crystal	symmetry	system	method	remark	result
cadmium oxide	Fm-3m	(110) face, 5.0 Å thick film	PBEsol	-	density of electronic states g(E) within roughly 0.2 eV on either side of the Fermi level 0.353 states/eV per atom
ZrTa<sub>4</sub>C<sub>5</sub>	R-3m	B substituting for C (site 3 of 3), x_B = 20%	PBEsol	-	a 3.186 Å; c-axis length 39.12 Å; average distance from the dopant site to its 6 nearest neighbors 2.269 Å; relative variation of the volume per atom 1.671 %
TiNbGe<sub>2</sub>Si<sub>2</sub>	C2	(100) face, 4.3 Å thick film	PBE	-	electron work function 4.2 eV
HfVSe4	P2/m	sheet, 1 layer	PBE+D3(BJ)	-	cleavage energy E<sub>cl</sub> 0.5 J/m²
RuCuAl	F-43m	(110) surface, 6.0 Å film	PBEsol	-	electron work function 4.5 eV
CdAl<sub>2</sub>HfO<sub>6</sub>	P-3m1	-	MACE-MPA-0 (machine-learned potential)	-	arithmetic mean of the Voigt and Reuss shear moduli 58.82 GPa; aggregate Young's modulus Y (VRH) 157.5 GPa; elastic stiffness c11 205.6 GPa; elastic stiffness c12 116.4 GPa; elastic stiffness c13 139.7 GPa; elastic stiffness c33 298.8 GPa
CuSb2GaTe5	P3m1	I substituting for Te (site 5 of 5), 1 in 20	PBE+D3(BJ)	-	substitutional energy -0.4 eV
InAlAsP	P3m1	Sn substituting for As, 1 in 9	PBE+D3	doubtful	cell spin magnetic moment 0.437 Bohr magnetons; maximum atom-resolved spin moment 0.056 Bohr magnetons
SnGe<sub>2</sub>SeTe<sub>2</sub>	P3m1	(11-20) face, 6.3 Å thick film	PBE	-	CBM depth below vacuum 4.2 eV
SnSiGe<sub>2</sub>	P3m1	neutral vacancy on the Ge sublattice (site 2 of 4), 32-atom supercell	rev-vdW-DF2	-	density of electronic states g(E) within roughly 0.4 eV on either side of the Fermi level 0.213 states/eV per atom
MoSTe	P3m1	atomically thin sheet, 2-layer slab	PBE+D3(BJ)	doubtful: the gap is so narrow that the bands may be crossed or inverted	calculated E<sub>g</sub> 0.1 eV
zinc-blende BeSe	F-43m	neutral H interstitial, 54-atom cell, Se-rich	PBEsol	-	defect formation enthalpy ΔH<sub>f</sub> 2.5 eV
BaPtP	P2<sub>1</sub>3	-	PBE	-	density of electronic states g(E) within roughly 0.4 eV on either side of the Fermi level 0.413 states/eV per atom
WMoS<sub>3</sub>Se	Cm	atomically thin sheet, 2-layer slab	PBE+D3(BJ)	-	calculated minimum direct band gap 1.345 eV
NbWSe<sub>4</sub>	C2/m	atomically thin sheet, 2-layer slab	PBE+D3(BJ)	-	mean NN distance 2.548 Å; distance between the outermost atomic planes 9.780 Å; mean spacing of neighbouring layers 6.322 Å
IrNi2Au	Pmmm	-	PBE	-	volume 14 Å³ per atom